According to GGA-PBEsol, the Ba2AgSbO6 (100) surface [I4/m] (11.2 Å film) has a specific surface energy of 1.00 J m-2.